Computed values

Formula	Case	Functional	Remark	Result
gaseous SnMe3(OSiMe3)	name: trimethyl(trimethylsiloxo)tin	B2GP-PLYP-D3(BJ)//ωB97X-D3(BJ)	not checked against measurements	vertical ionization potential 9.45 eV; IP_ad 8.60 eV
gaseous InMe(NMe2)	name: (dimethylamido)(methyl)indium	r²SCAN-D4//ωB97X-D3(BJ)	not checked against measurements	vertical ionization potential 7.26 eV; IP_ad 6.20 eV; electron affinity (vertical) 1.06 eV; adiabatic EA 1.54 eV; anion vertical detachment energy 1.74 eV
gaseous ZnF(NH2)	name: amidofluorozinc	ωB97M-V//ωB97X-D3(BJ)	not checked against measurements	vertical ionization potential 10.05 eV; IP_ad 9.61 eV; adiabatic EA 0.23 eV; anion vertical detachment energy 1.32 eV
gaseous GaMe(NEt2)	name: (diethylamido)(methyl)gallium	PBE0-D3(BJ)//ωB97X-D3(BJ)	not checked against measurements	vertical ionization potential 7.04 eV; IP_ad 5.65 eV; electron affinity (vertical) 0.63 eV; adiabatic EA 1.19 eV; anion vertical detachment energy 1.52 eV
gaseous SH(OEt)	name: ethoxohydridosulfur	r²SCAN-D4//ωB97X-D3(BJ)	not checked against measurements	vertical ionization potential 9.22 eV; IP_ad 8.45 eV; adiabatic EA 0.60 eV; anion vertical detachment energy 2.36 eV
gaseous InMe2(PH3)	name: dimethyl(phosphine)indium	B2GP-PLYP-D3(BJ)//ωB97X-D3(BJ)	not checked against measurements	vertical ionization potential 6.08 eV; IP_ad 5.19 eV; electron affinity (vertical) 0.54 eV; adiabatic electron affinity for forming the anion as weakly bound fragments 1.10 eV; vertical electron detachment energy of the weakly bound anionic fragment complex 1.55 eV
gaseous GeF2(NH2)2	name: diaminodifluorogermane	PBE0-D3(BJ)//ωB97X-D3(BJ)	not checked against measurements	vertical ionization potential 10.51 eV; IP_ad 9.78 eV; adiabatic EA 0.19 eV; anion vertical detachment energy 2.44 eV
gaseous GeMe3(SMe)	name: (methanethiolato)trimethylgermane	PBE0-D3(BJ)//ωB97X-D3(BJ)	not checked against measurements	vertical ionization potential 8.28 eV; IP_ad 8.03 eV